Calculated properties

At the the study of adsorption in HSE06 (starting from r2SCAN+rVV10's structures) level, chalcopyrite MgGeP$_2$(110) shows an adsorption energy of H by HSE06 of -0.22 eV.
According to the study of adsorption in HSE06 (starting from r2SCAN+rVV10's structures), cubic Gd$_3$MgO(100) (space group #221) (remark: on one of two sides that nearly tie) has an adsorption energy of H by HSE06 of -0.75 eV.